[DFT (LDA)] Cu3InFe2S6 (C2, #5) (remark: not the ground state; doubtful: it includes the strain energy of another functional's geometry): energy relative to the composition-weighted average of CuInS2 and CuFeS2 in their P-4m2 forms = 64.28 meV per atom
[DFT-r2SCAN] FeCo4Mn (P6/mmm, #191) (remark: doubtful): net spin moment = 0.98 μ_B/atom
[DFT-PBEsol] VNi6Bi (P4/mmm), -3% biaxial strain in the (001) plane: average volume per atom = 11.8 A^3/atom
[DFT-HSE06] CuAu5 (Cmmm): computed energy gap = 0.00 eV